Calculated properties

crystal & symmetry & case & theory & remark & result \\
\hline
amorphous oxide of Ga and Zn in the atomic ratio 1:5 & - & O atom (neighbours Ga at 1.81 Å (which has 4 O), Ga at 1.86 Å (3 O), Zn at 1.98 Å (4 O); 3.56 Å from the defect) at an O vacancy holding one H (charge 0; as H on metal; the missing O was bonded to 1 Ga and 3 Zn; nearest metals Zn at 1.6 Å, Ga at 1.9 Å, Zn at 2.3 Å, Zn at 2.3 Å and Ga at 3.2 Å) & LAK on r²SCAN geometries & a learned potential made the glass; it may ionize in a larger cell; this form is never the stable one in HSE06 & atomic s spin population ρs in the PAW sphere 0.007 electrons; p-projected spin density integrated over the atomic PAW sphere 0.051 electrons \\
aqueous-phase scission of the silicon–oxygen bond in Si(OSiH3)(OH)2-OSiH3 (a molecular model for SiO2) by the OH⁻ ion & - & no further explicit waters, etchant at 1 mol/L, associative path & ωB97M-V/C-PCM//B3LYP-D4 & this method missed its lab check; the change with temperature is unreliable; with so few waters the barrier may be far off & log10 of the pseudo-first-order Eyring rate constant per bond in s⁻¹ at 80 °C and 1 mol/L etchant 5.3 \\
rutile tin dioxide & P42/mnm & Sn-site Zn (Zn_Sn), charge +2, spin 2, about C2v symmetry, nucleus: Sn with 6 O at 2.02 to 2.19 Å, 3.72 Å from the atom with the most spin, mean of 4 alike & r²SCAN on HSE06 geometries & a lower, rearranged state exists & spin density integrated over the atom's Voronoi cell -0.007 electrons \\
gaseous Mn(CO)(PH3) & - & name: carbonyl(phosphine)manganese & ωB97M-V//ωB97X-D3(BJ) & not checked against measurements; spin-contaminated & AEA 0.64 eV \\